Simulation summary

When orthorhombic LaYNi$_2$Au (space group Amm2) (1 + 1 superlattice) is calculated with r²SCAN, the average distance from Y to its 10 nearest neighbors is 3.021 angstrom.